First-principles data

Within PBEsol+DMFT, Cs2KMoBrCl5 (space group #107) is found to have a largest local d moment surviving at long times in the paramagnet of 2.828 μB and a largest instantaneous d-electron local moment of 3.014 μB.

A (001)-oriented surface of ZrTiPd (space group #129) (10.5 Å thin film) was studied in PBEsol+DMFT, where its largest local d moment surviving at long times in the paramagnet equals 0.184 μB, its largest instantaneous d-electron local moment equals 1.665 μB and its m*/m_band equals 1.060.